Simulation summary

- molybdenum (110) surface with an ordered (2×1) oxygen adlayer in three-fold hollows at half-monolayer coverage, inhibitor layer of aniline (bound by aniline → C6H6N* + ½ H2), inhibitor coverage 0.6 nm⁻² (molecules), 1.82 nm² cell: r2SCAN+rVV10 θ_vdW 0.19, diameter of the largest gap in the layer 10.4 angstrom, mean height of the topmost atoms of the molecules above the surface 3.6 angstrom
- amorphous SiO2 surface with an OH density of 4.1 nm⁻² and chemisorbed O-Co(CO)2* formed when CoCp(CO)2 reacts at O-H* and releases CpH, reaction Co(CO)2* + H2 → CoH(CO)2* + H* (with that H on an atom that held the fragment), in-plane cell area 1.45 nm²: HSE06-D3(BJ)//r2SCAN+rVV10 (remark: not checked against measurements; one patch of a glass that a learned potential made; other bonds change too; the precursor's own reaction is doubtful; the slab has a lower form) reaction energy with the products still adsorbed, referenced to the separated reactants 0.19 eV
- clean W(110), MoO2Br2 adsorbed on a full inhibitor layer of (dimethylamino)trimethylsilane (bound by SiMe3(NMe2) → SiC5H14N* + ½ H2; 2.0 per nm²), less one molecule per cell,, in-plane cell area 1.48 nm²: r2SCAN+rVV10 (remark: not checked against measurements) adsorption energy for molecular (undissociated) adsorption, negative if favorable -5.08 eV
- TiN(111):F (one F in each N site of the next layer to grow), reaction F* + MoOCl4 → Cl* + MoOFCl3, in-plane cell area 0.93 nm²: r2SCAN+rVV10 (remark: not checked against measurements; a structure isn't fully relaxed; other bonds change too; the product isn't quite the equation's) reaction energy to the fully separated products, referenced to the separated reactants 2.83 eV
- disordered RuO2 on Ru(0001) with an OH density of 3.8 nm⁻² (ruthenium native-oxide model), reaction O-H* + Ru(EtCp)2 → O-Ru(EtCp)* + EtCpH (Ru(EtCp)2 = bis(ethylcyclopentadienyl)ruthenium) at a full inhibitor layer of acetic acid (bound by AcOH + OH* → C2H3O2* + H2O; 3.8 per nm²), less one molecule per cell,, in-plane cell area 1.57 nm², pressure of the gas 10 Pa: transition-state theory on rev-vdW-DF2//r2SCAN+rVV10 (remark: not checked against measurements; its electronic state is in doubt; one patch of a glass that a learned potential made; the reference layer relaxed to a lower form; with estimated vibrations) log10 of the net rate per site in s⁻¹ at 150 °C, ignoring competing reactions -17.6, log10 of the net rate per site in s⁻¹ at 250 °C, ignoring competing reactions -14.5, log10 of the net rate per site in s⁻¹ at 350 °C, ignoring competing reactions -12.5
- amorphous HfO2 with 6.7 OH/nm², reaction O-H* + HfCl4 → O-HfCl3* + HCl at a full inhibitor layer of dichlorodimethylsilane (bound by SiMe2Cl2 + H* → SiC2H6Cl* + HCl; 3.3 per nm²), less one molecule per cell,, in-plane cell area 1.19 nm², pressure of the gas 10 Pa: transition-state theory on HSE06-D3(BJ)//r2SCAN+rVV10 (remark: not checked against measurements; one patch of a glass that a learned potential made; with estimated vibrations) Arrhenius activation energy Ea with the adsorbed state as initial state, T = 250 °C 1.17 eV, log10 of the first-order rate constant for reaction of the adsorbed species, in s⁻¹, at 250 °C 1.9, log10 of the reverse rate constant in s⁻¹ at 250 °C 8.5, decadic logarithm of the reaction probability per incident molecule at 250 °C -3.5
- clean Ru(0001), reaction [C6H5O]* + Hf(NMe2)4 → NMe2* + [C6H5O]Hf(NMe2)3* (Hf(NMe2)4 = tetrakis(dimethylamido)hafnium) at a full inhibitor layer of phenol (bound by phenol → C6H5O* + ½ H2; 2.5 per nm²), less one molecule per cell,, in-plane cell area 1.57 nm²: r2SCAN+rVV10 (remark: an unconfirmed saddle) transition-state Bader charge of the reacting Ru atom 0.02 e, transition-state Bader charge of the reacting O atom -1.25 e, transition-state Bader charge of the reacting Hf atom 2.44 e, transition-state Bader charge of the reacting N atom -1.10 e
- amorphous MoO3 with 4.1 OH/nm² (model of the native oxide on Mo), reaction Ru(tmm)(CO)3 → Ru(tmm)(CO)2* + CO (Ru(tmm)(CO)3 = tricarbonyl(trimethylenemethane)ruthenium) at a full inhibitor layer of butylphosphonic acid (bound by BuPO3H2 + OH* → PC4H10O3* + H2O; 3.4 per nm²), in-plane cell area 1.46 nm²: optB88-vdW//r2SCAN+rVV10 (remark: not checked against measurements; one patch of a glass that a learned potential made) reaction energy with the products still adsorbed, referenced to the separated reactants 0.82 eV
- clean Cu(111), reaction Co(iPr-amd)2 → C16H33CoN4* + H* (by C-H scission; Co(iPr-amd)2 = bis(N,N'-diisopropylacetamidinato)cobalt), in-plane cell area 1.48 nm², pressure of the gas 10 Pa: transition-state theory on r2SCAN+rVV10 (remark: this method missed its lab check on sticking probabilities; a lower, reacted state exists; the adsorbed molecule has a nearly broken bond) Arrhenius activation energy Ea with the adsorbed state as initial state, T = 250 °C 0.77 eV, log₁₀ of the Arrhenius prefactor for the surface reaction starting from the adsorbed state, in s⁻¹, at 250 °C 13.5, log10 of the first-order rate constant for reaction of the adsorbed species, in s⁻¹, at 250 °C 6.1
- a-Al2O3 with 7.2 F/nm², reaction Hf(NEtMe)4 → Hf(NEtMe)3* + NEtMe* (Hf(NEtMe)4 = tetrakis(ethylmethylamido)hafnium), in-plane cell area 2.22 nm²: rev-vdW-DF2//r2SCAN+rVV10 (remark: r2SCAN+rVV10 missed its lab check on barriers; includes a rearrangement of the surface; one patch of a glass that a learned potential made; the slab has a lower form) activation barrier relative to the adsorbed state 0.84 eV
- (0001) surface of wurtzite CoO bearing 5.7 bridging OH groups per square nanometre, representing cobalt native oxide, reaction C4H9S* → C4H8 + SH* at a full inhibitor layer of butanethiol (bound by BuSH + OH* → C4H9S* + H2O; 5.7 per nm²), in-plane cell area 1.40 nm²: transition-state theory on r2SCAN+rVV10 (remark: this method missed its lab check on layers' densities and losses; a lower path may exist; a structure isn't fully relaxed) Arrhenius Ea,fwd at 250 °C 1.92 eV, common logarithm of the preexponential factor (in s⁻¹) of the forward rate constant at 250 °C 13.7, base-10 logarithm of the forward rate constant in s⁻¹ at 250 °C -4.8, log10 of the reverse rate constant in s⁻¹ at 250 °C 1.5
- clean CoSi2(111) surface with Si-Co-Si trilayer termination, reaction [C6H6N]* + MoCl5 → Cl* + [C6H6N]MoCl4 at a full inhibitor layer of aniline (bound by aniline → C6H6N* + H*; 3.6 per nm²), in-plane cell area 1.10 nm²: r2SCAN+rVV10 (remark: not checked against measurements; an unconfirmed saddle) ETS − E(separated reactants) 0.44 eV
- OH-terminated wurtzite ZnO(0001) with a bridging hydroxyl density of 5.6 nm⁻², reaction HfCl4 → HfCl3* + Cl* at a full inhibitor layer of (dimethylamino)trimethylsilane (bound by SiMe3(NMe2) + H* → SiC3H9* + C2H7N; 2.8 per nm²), in-plane cell area 1.44 nm²: r2SCAN+rVV10 (remark: not checked against measurements; the polar slab has an unscreened field) ETS − E(separated reactants) 0.64 eV, activation barrier relative to the adsorbed state 0.97 eV
- hydroxylated rutile SnO2 (110) slab with 4.7 terminal OH/nm² and 4.7 bridging OH/nm², MoOCl4 adsorbed, in-plane cell area 1.29 nm², pressure of the gas 10 Pa: transition-state theory on r2SCAN+rVV10 (remark: not checked against measurements; a lower, reacted state exists; includes a surface proton's move; sensitive to the slab's thickness) log10 of the fractional coverage of physisorbed or chemisorbed intact molecules in equilibrium with the gas at 250 °C, not counting reactions -1.6
- (0001) face of 4H-SiC with a single hydrogen atom on every outermost silicon, reaction Si-H* + Hf(MeCp)2Me(OMe) → Si-Me* + HfH(MeCp)2(OMe) (Hf(MeCp)2Me(OMe) = methoxo(methyl)bis(methylcyclopentadienyl)hafnium), in-plane cell area 0.98 nm²: r2SCAN+rVV10 (remark: this method missed its lab check on barriers; a lower path may exist; on the hexagonally stacked one of this polytype's two terraces) activation barrier relative to the adsorbed state 2.54 eV, ETS − E(separated reactants) 1.94 eV
- distorted cubic TaN(100), bare, reaction Mo(cht)(CO)3 → C10H7MoO3* + H* (by C-H scission, on the surface's metal atoms; Mo(cht)(CO)3 = tricarbonyl(cycloheptatriene)molybdenum), in-plane cell area 1.54 nm²: RPBE//r2SCAN+rVV10 (remark: r2SCAN+rVV10 missed its lab check on barriers; a structure isn't fully relaxed; its electronic state is in doubt; the adsorbed molecule has a nearly broken bond; the ideal slab's distortion is peculiar to this cell) activation barrier relative to the adsorbed state 1.00 eV
- bare β-Mo2N(001), (dimethylamino)trimethylsilane adsorbed, in-plane cell area 1.44 nm²: transition-state theory on r2SCAN+rVV10 (remark: not checked against measurements; r2SCAN+rVV10's magnetism here may be an artefact; the slab has a lower form) Arrhenius activation energy for molecular desorption (250 °C) 1.56 eV, log10 of the pre-exponential factor for molecular desorption in s⁻¹ at 250 °C 19.7, log10 of the rate coefficient for molecular desorption in s⁻¹ at 150 °C 1.1, log10 of the rate coefficient for molecular desorption in s⁻¹ at 250 °C 4.7, log10 of the rate coefficient for molecular desorption in s⁻¹ at 350 °C 7.1, log10 of the rate coefficient for molecular desorption in s⁻¹ at 450 °C 8.8
- clean Rh(111), reaction [C4H9S]* + MoCl5 → Cl* + [C4H9S]MoCl4 at a full inhibitor layer of butanethiol (bound by BuSH → C4H9S* + ½ H2; 7.0 per nm²), less one molecule per cell,, in-plane cell area 0.99 nm²: r2SCAN+rVV10 (remark: not checked against measurements; a higher saddle may lie on the way; a lower path may exist; from a constrained structure, not a true saddle; r2SCAN+rVV10's magnetism here may be an artefact; the adsorbed precursor is ionized, so this holds only at about one per cell; the reference layer relaxed to a lower form; the true top may be higher) activation barrier relative to the adsorbed state 3.44 eV
- Si(100)-(2×1) with H-Si-Si-H surface dimers (one H per dimer atom), bis(acetylacetonato)dioxomolybdenum adsorbed, in-plane cell area 2.36 nm²: HSE06-D3(BJ)//r2SCAN+rVV10 (remark: not checked against measurements) adsorption energy for molecular (undissociated) adsorption, negative if favorable -1.02 eV
- amorphous WO3 with 4.1 OH per nm² (a model of tungsten's native oxide), carrying the product of O-H* + Mo(MeCp)(CO)2(NO) → O-Mo(CO)2(NO)* + MeCpH, reaction Mo(CO)2(NO)* + H2 → Mo(CO)(NO)(H2)* + CO, in-plane cell area 1.46 nm², pressure of the gas 10 Pa: transition-state theory on r2SCAN+rVV10 (remark: not checked against measurements; one patch of a glass that a learned potential made; the precursor's own reaction is doubtful) activation energy from the local Arrhenius slope for gaseous product desorption at 250 °C 0.11 eV, log10(ν_des / s⁻¹) of the gaseous product at 250 °C 13.9, log10 k_des (k_des in s⁻¹) for the gaseous product at 250 °C 12.8
- a-Si2N2O surface with 1.7 NH2 nm⁻², 3.4 OH nm⁻² and 3.4 NH nm⁻², reaction O-H* + Hf(OtBu)4 → O-Hf(OtBu)3* + tBuOH (Hf(OtBu)4 = tetrakis(tert-butoxo)hafnium), in-plane cell area 1.18 nm²: r2SCAN+rVV10 (remark: this method missed its lab check on barriers; crowded by its periodic images; its edge-sharing tetrahedra may be unusually reactive; one patch of a glass that a learned potential made; the slab has a lower form) ETS − E(separated reactants) -0.99 eV
- clean Co(0001), reaction MoO2Cl2 → MoOCl2* + O* at a full inhibitor layer of butylphosphonic acid (bound by BuPO3H2 → PC4H10O3* + ½ H2; 5.4 per nm²), in-plane cell area 1.47 nm², pressure of the gas 10 Pa: transition-state theory on rev-vdW-DF2//r2SCAN+rVV10 (remark: not checked against measurements; a higher saddle may lie on the way; an unconfirmed saddle; the inhibitors move aside, over an unknown barrier; the top may be a constrained point on the way into the layer; with estimated vibrations) Arrhenius activation energy Ea with the adsorbed state as initial state, T = 400 °C 4.42 eV, log10 of the first-order rate constant for reaction of the adsorbed species, in s⁻¹, at 400 °C -20.6, log10 of the reverse rate constant in s⁻¹ at 400 °C -3.5, log10 of the site-normalised forward rate (s⁻¹) at 400 °C, reverse step neglected -31.2
- β-Si3N4(0001) with 6.0 OH and 6.0 NH per nm², carrying the product of O-H* + Ru(EtCp)(NC4H4) → O-Ru(EtCp)* + pyrrole, reaction Ru(EtCp)* + H2 → RuH* + EtCpH, in-plane cell area 1.50 nm², pressure of the gas 10 Pa: transition-state theory on r2SCAN+rVV10 (remark: not checked against measurements; a spin crossing wasn't calculated; the saddle may be that of another motion; the slab has a lower form; with estimated vibrations) log₁₀ of the Arrhenius prefactor for the surface reaction starting from the adsorbed state, in s⁻¹, at 250 °C 12.9, log10 of the first-order rate constant for reaction of the adsorbed species, in s⁻¹, at 250 °C -27.6
- bare TiSi2(001) in the C54 phase, reaction C2H3O2* + H2 → AcOH + H* at a full inhibitor layer of acetic acid (bound by AcOH → C2H3O2* + H*; 3.2 per nm²), in-plane cell area 1.57 nm², pressure of the gas 10 Pa: transition-state theory on optB88-vdW//r2SCAN+rVV10 (remark: r2SCAN+rVV10 missed its lab check on layers' densities and losses; other bonds change too; the slab has a lower form) activation energy from the local Arrhenius slope for gaseous product desorption at 250 °C 0.84 eV, log10 k_des (k_des in s⁻¹) for the gaseous product at 250 °C 9.7
- bare Pt(111), (2,4-dimethylpentadienyl)(ethylcyclopentadienyl)ruthenium adsorbed, 1.07 nm² cell: optB88-vdW//r2SCAN+rVV10 (remark: not checked against measurements; its electronic state is in doubt; the adsorbed molecule has a nearly broken bond) adsorption energy for molecular (undissociated) adsorption, negative if favorable -2.58 eV
- disordered RuO2 layer on Ru(0001), with 3.8 OH per nm² (a model of ruthenium's native oxide) versus amorphous SiO2 with 4.1 OH per nm², initial uptake of dichlorobis(cyclopentadienyl)hafnium with no inhibitor, precursor at 10 Pa: transition-state theory on r2SCAN+rVV10 (no better than guessing on published processes) (remark: this method missed its lab check on sticking probabilities; first steps on ideal surfaces, not a film's selectivity; one patch of a glass that a learned potential made; the limits are for a further step that takes 1 s or no time; the reference surface relaxed to a lower form; the slab has a lower form; this approach missed its lab check on selectivity; uptake on SiO2 may be too low) lower limit of log10 of the uptake rate on oxidised Ru over that on SiO2 at 150 °C 0.0, upper bound of the log10 uptake-rate ratio of oxidised Ru to SiO2 at 150 °C 2.0